Computed values

Compound  System  Theory  Remark  Quadrupole coupling C_Q of ⁶⁷Zn [MHz]  Field-gradient asymmetry η
amorphous InGaZnO4 of low density (5.24 g/cm³)  Zn atom (neighbours O at 1.85, 1.85 and 2.06 Å; nearest metal Zn at 3.15 Å; 3.97 Å from the defect) at interstitial H (charge +1; as a hydroxyl; nearest metals Zn at 2.7 Å, Zn at 2.7 Å, Zn at 2.7 Å, Zn at 3.5 Å and In at 3.8 Å)  DFT-r2SCAN  such values missed their lab check; a learned potential made the glass  48.3  0.78